- tetragonal VBO4 in I-4: r²SCAN V/N 14.0 Å^3/atom